Calculated properties

Within harmonic transition-state theory on r2SCAN+rVV10//rev-vdW-DF2, SiH$_3$CH$_3$* → CH$_3$* + SiH$_3$* on tetragonal MoSi$_2$(112) (Si-terminated) with 6.5 Br/nm² preadsorbed (slab cell with a surface area of 1.24 nm²) (remark: the same calculation in rev-vdW-DF2 missed its lab check on clean surfaces' barriers; the surface itself rearranges; the layer rearranges into a higher form than its reference, and a lower one may exist; the layer has a lower arrangement that the search missed) is found to have a log10 of the reverse reaction rate per site in s⁻¹ at unit coverages and 300 °C of -11.8.
Within hybrid DFT (HSE06), the Al-N pair ($\mathrm{Al_{B}}$–$\mathrm{N_{B}}$) in h-boron nitride (at the measured lattice, charge -1, spin 1/2, about C1 symmetry, nucleus: N with 3 B at 1.44 to 1.50 Å, 1.5 Å from the atom with the most spin) (remark: this charge is never the stable one; a lower, rearranged state exists) is found to have a p-projected spin magnetization within the atom's PAW sphere of 0.044 electrons.
Within DFT (r2SCAN), an O atom (bonded to 3 In and 1 Zn; 2.75 Å from the defect) at an O vacancy holding two H (charge 0; as two H on metals; the missing O was bonded to 4 In; nearest metals In at 2.1 Å, In at 2.2 Å, In at 2.5 Å, In at 2.5 Å and Ga at 3.6 Å) in amorphous In-Ga-Zn oxide (In:Ga:Zn = 3:1:2) (remark: such values missed their lab check; a learned potential made the glass) is found to have a ¹⁷O quadrupolar coupling constant C_Q of -2.03 MHz and a quadrupolar asymmetry of 0.66.
Within PBEsol ΔSCF on r2SCAN+rVV10 geometries, an F atom (bonded to Cl; F-Cl 1.70 Å) of intact adsorbed ClF3 on amorphous HfO2 with 6.7 F per nm² (coverage 0.84 per nm²) (remark: not checked against measurements; one small patch, and a learned potential made the glass; the surface is metastable, as it has a lower form; partly dissociated, with a bond stretched by over 18%; at best metastable, as a reacted form is lower; less sure, as electrons probably drifted into a level that the hole pulls down) is found to have a F 1s core-level binding energy shift ΔE$_B$ referenced to F in the 1.61 Å F–Cl bond of the free ClF$_3$ molecule of -4.18 eV.
The 72 In atoms in a-In$_2$O$_3$ (quenched sample no. 5, free of defects) was studied in DFT (r2SCAN) (remark: not checked against measurements; a learned potential made the glass), where its standard deviation of per-atom In 1s binding-energy shifts in the initial-state approximation equals 0.24 eV, its minimum initial-state ΔBE(In 1s) referenced to the average BE equals -0.52 eV and its highest In 1s binding energy shift from the atoms' average in the initial-state approximation equals 0.56 eV.
An O atom (bonded to 2 Ga and 1 Zn; 3.47 Å from the defect) at an O vacancy holding two H (charge 0; as two H on metals; the missing O was bonded to 2 Ga and 1 Zn; nearest metals Ga at 1.7 Å, Ga at 1.9 Å, Zn at 2.0 Å, Ga at 3.0 Å and Ga at 3.2 Å) in amorphous Ga-Zn oxide (Ga:Zn = 5:1) was studied in DFT (r2SCAN) (remark: such values missed their lab check; a learned potential made the glass), where its ¹⁷O quadrupolar coupling constant C_Q equals -5.50 MHz and its quadrupolar asymmetry equals 0.67.
An In atom (bonded to 5 O; 3.94 Å from the defect) at interstitial H (charge +1; as a hydroxyl; nearest metals In at 2.6 Å, In at 2.6 Å, In at 2.9 Å, In at 3.4 Å and In at 3.5 Å) in amorphous indium zinc oxide with an atomic In:Zn ratio of 2:1 was studied in DFT (r2SCAN) (remark: such values missed their lab check, which had only other elements; a learned potential made the glass), where its C_Q (e²qQ/h) of ¹¹⁵In equals -156 MHz and its quadrupolar asymmetry equals 0.36.
Within r2SCAN+rVV10 on rev-vdW-DF2 geometries, an ordered monolayer of the sulfonic acid C6H6O3S (R-SO3H → RSO3* + ½ H2, R = phenyl) on clean Al(111) (remark: not checked against measurements; a thicker slab binds a little more weakly; a small difference, which magnifies errors) is found to have a differential reaction energy per molecule from 3.63 to 4.15 molecules/nm² (negative = favorable) of -2.5 eV and a differential reaction energy per molecule from 4.15 to 4.84 molecules/nm² (negative = favorable) of -2.5 eV.
A Zn atom (with a share of the trapped electrons; neighbours O at 1.97 and 2.09 Å; nearest metal Ga at 2.42 Å; 1.5 Å from the defect) at an O vacancy with one H 3.4 Å away (charge -1; as H on metal; the missing O was bonded to 1 Ga and 3 Zn; the metals nearest to the vacant site are Zn at 1.5 Å, Ga at 1.6 Å, Zn at 2.8 Å, Zn at 3.3 Å and Zn at 3.4 Å) in amorphous InGaZnO_x (In/Ga/Zn molar ratio 1/1/2) was studied in DFT (r2SCAN) (remark: a learned potential made the glass; metals trap two of the electrons, and in HSE06 such forms are almost never as stable as charge +1), where its change in s-orbital occupation in the atomic sphere relative to the same atom in the defect-free structure equals 0.13.
Within PBEsol ΔSCF on r2SCAN+rVV10 geometries, a Co atom (in C6H5CoO; bonded to 6 C, and to 4 Cu of the surface) of the adsorbed product of the step CoCp(CO)2 → Co(C5H5)(CO)* + CO* on clean Cu(110) (surface coverage 0.93 nm⁻²) (remark: its lab check passed, but had no case like this; its calibration, in a metal, may not carry over; the product may have lower forms; less sure for a transition metal in a compound) is found to have a Co 2p3/2 binding energy (referenced to the Fermi level, calibrated to one measured line) of 778.48 eV.
Within rev-vdW-DF2, the band of the antisymmetric N-H stretch of weakly hydrogen-bonded NH2 bonded to Al (2 modes per cell) at the reacting site after the step N-H* + N-Hf(NH2)3* → (N)2Hf(NH2)2* + NH3 (earlier: HfCl4 binds at N-H and loses Cl as HCl, then NH3 replaces the grafted group's Cl with NH2, releasing HCl (three times)) on AlN(10$\bar{1}$0) with NH$_2$ and H coadsorbed one per site on all first-layer Al and N atoms respectively (0.9 nm² per periodic cell) (remark: the product may have lower forms) is found to have an intensity-weighted mean harmonic frequency of 3481 1/cm.
Within DFT (r2SCAN), an O atom (bonded to 3 Zn; 3.07 Å from the defect) at interstitial H (charge -1; as H on metal; nearest metals Zn at 1.7 Å, Zn at 1.8 Å, Zn at 2.7 Å, Zn at 3.0 Å and Zn at 3.3 Å) in amorphous gallium zinc oxide with an atomic Ga:Zn ratio of 1:2 (remark: not checked against measurements; a learned potential made the glass; usually not the lowest form at this charge; includes a lasting rearrangement of the glass; without the cell's charged background, about 0.2 eV higher per unit of positive charge; with the core hole its sign may differ) is found to have an initial-state O 1s core-level shift (CLS) from the mean O binding energy in the defect-free film of -0.52 eV and an initial-state ΔBE(O 1s) vs. the same atom without the defect of -0.04 eV.